DFT results

Formula; Case; Theory; Remark; Result
amorphous HfO2 surface bearing 6.7 OH groups per nm²; "reaction O-H* + Hf(MeCp)2Me2 → O-Hf(MeCp)Me2* + MeCpH (Hf(MeCp)2Me2 = dimethylbis(methylcyclopentadienyl)hafnium) at a full inhibitor layer of butanethiol (bound by BuSH + OH* → C4H9S* + H2O; 3.3 per nm²), 1.19 nm² slab cell, gas phase at 10 Pa"; transition-state theory on rev-vdW-DF2//r²SCAN+rVV10; "not checked against measurements; a higher saddle may lie on the way; a surface atom is drawn up, over an unknown barrier; an unconfirmed saddle; one patch of a glass that a learned potential made; with estimated vibrations"; decadic logarithm of the rate coefficient in s⁻¹ for reaction out of the adsorbed state at 250 °C -16.4
the reaction Rh(C2H5)(PF3)2* + H* → Rh(PF3)2* + C2H6* on Al/Rh-terminated RhAl(110); -; r²SCAN+rVV10//rev-vdW-DF2; this method puts whole depositions too far uphill; reaction energy at infinite separation of the adsorbed species -0.66 eV
H-saturated Si(100)-2×1 (two H per dimer, one on each Si); band of the bend of SiH bonded to three Si (4 modes per cell) at the reacting site before the step Si-H* + HfBr4 → Si-HfBr3* + HBr, simulation cell of 1.2 nm²; r²SCAN+rVV10; -; "mean harmonic wavenumber weighted by IR intensity 619 cm^-1; harmonic wavenumber after deuteration (H → D) 458 cm^-1"
SiH3F* → SiH3* + F* on Ru(0001); -; harmonic transition-state theory on r²SCAN+rVV10//rev-vdW-DF2; "the same calculation in rev-vdW-DF2 missed its lab check on barriers; it probably has a faster way to split; only an estimate, as no saddle converged; a reactant or product has no intact minimum"; log10(k_rev/s⁻¹) at 300 °C, per site at unit coverages 7.6
reaction SO(OH)2(g) + e⁻ → SO(OH)⁻(g) + OH(g); parent molecule: sulfurous acid; PBE0-D3(BJ)//ωB97X-D3(BJ); not checked against measurements; thermodynamic energy threshold E_thr at 0 K 2.13 eV
an isolated pair of neutral Cr and Tl atoms; lowest electronic state found, spin-unrestricted; scalar-relativistic r²SCAN; -; "net number of unpaired spins at a separation of 1.3 Å 7; net number of unpaired spins at a separation of 2.4 Å 5; net number of unpaired spins at a separation of 2.6 Å 5"
the reaction Mo(NH)(OH)* → Mo(NH)* + OH* on Mo/N-terminated β-Mo2N(001); -; rev-vdW-DF2; "this method missed its lab check; the program warned about an electronic state"; activation barrier relative to the adsorbed reactant 1.51 eV
(21-34) twin boundary in WC-type TaN; -; r2SCAN; not checked against measurements; bulk W_sep on the GB planes 6.72 J/m^2
amorphous gallium-zinc oxide (1:1 Ga:Zn); "Ga atom (bonded to 4 O; 3.44 Å from the defect) at interstitial H (charge -1; as H on metal; nearest metals Ga at 1.6 Å, Zn at 2.4 Å, Ga at 3.0 Å, Ga at 3.2 Å and Zn at 3.3 Å)"; r2SCAN; "not checked against measurements; a learned potential made the glass; usually not the lowest form at this charge; without the cell's charged background, about 0.2 eV higher per unit of positive charge; with the core hole its sign may differ"; "ΔE_B(Ga 1s, initial state) with respect to the pristine-film Ga average 0.21 eV; Ga 1s BE shift (initial state only, same atom, defective minus pristine) 0.04 eV"
O interstitial in amorphous InGaZnO4 (cooling rate 3 K/ps); site with a peroxide configuration at q = 0, O–Ga = 1.98 Å and O–In = 2.13 Å on one O, O–Zn = 2.01 Å and O–In = 2.23 Å on the other; HSE06; "a learned potential made the glass; not checked against measurements, and a related check on crystals missed; a single hole may be bound too weakly; one site in one model"; "(0/1−) charge transition level below the CBM 0.84 eV; (1−/2−) charge transition level below the CBM 1.10 eV; (0/1−) charge transition level above the VBM 1.80 eV; (1−/2−) charge transition level above the VBM 1.54 eV"
pristine RuAl (110) facet; "surface Al atom (bonded to 6 Ru and 4 Al, and to I of the adsorbate; level with the adsorbate-free surface's top heavy atom) beside reacted SiH2I2 (split into SiH (on Ru), H (on Ru), I (on Ru) and I (on Al and Ru)), θ = 1.00 nm⁻²"; r²SCAN+rVV10; other products may be lower; "shortest Al-Ru bond distance 2.54 Å; distance from Al to its farthest bonded Ru neighbor 2.62 Å; shortest Al–Al bond length 2.92 Å; longest Al–Al bond length 2.97 Å; Al–I bond length to the adsorbate 2.98 Å"
a regular Si-Si bond near the interface of SiO2 on Si(001) (model 3); 1.6 Å into the Si from interface 1, total charge 0, reaction: Si-Si + H2 → Si-H + H-Si; r²SCAN+rVV10; "one path at one site in one model; the reactants have a lower arrangement; not checked against measurements"; "E_TS − E_IS 1.55 eV; energy change of the reaction (products minus reactants) -0.03 eV"
hydroxylated α-Al2O3(0001), with 15.3 bridging OH per nm²; band of the O-H stretch of hydrogen-bonded OH bonded to two Al and Hf (2 modes per cell) at the reacting site after the step O-H* + HfCl4 → O-HfCl3* + HCl, 1.4 nm² cell; PBEsol; "not checked against measurements; the product may have lower forms; rough, from few k-points"; IR band intensity per simulation cell (sum over both field directions parallel to the surface) 2100 km/mol
amorphous oxide with a metal composition of In:Ga:Zn = 1:1:4; "O atom (bonded to 4 Zn; to 1 In and 3 Zn without the defect; 3.55 Å from the defect) at an O vacancy holding one H (charge +1; as H on metal; the missing O was bonded to 4 Zn; nearest metals Zn at 2.0 Å, Zn at 2.0 Å, Zn at 2.0 Å, Zn at 3.0 Å and Zn at 3.4 Å)"; HSE06 on r²SCAN geometries; "such values missed their lab check; a learned potential made the glass"; oxygen-17 quadrupolar coupling C_Q -1.51 MHz
the reaction CH3C(O)2CHC(CH3)O* → CH3C(O)2CHC(CH2)O* + H* on Mo(111); -; RPBE//rev-vdW-DF2; -; activation barrier relative to the adsorbed reactant 0.24 eV
perovskite SrTiO3 with 2 La for Sr and 2 Al for Ti in 8 formula units; one quasi-random cell, stress-free, space group Amm2, pseudocubic axes a ≤ b ≤ c; LDA; not checked against measurements; "length of lattice vector a 3.819 Å; lattice parameter b 3.832 Å; c lattice parameter 3.832 Å; V_cell/Z 56.08 Å³; average cation–anion–cation bond angle between linked octahedra 168.8 degrees; largest deviation of α, β or γ from 90° 0.1 degrees"